## (101)-oriented α-cristobalite SiO2 with a single-silanol surface concentration of 4.9 × 10¹⁴ cm⁻², surface O atom (bonded to 2 Si; 1.9 Å below the surface's top heavy atom; one of 12 alike)
r²SCAN+rVV10 results
bond distance R(O–Si): 1.61 angstrom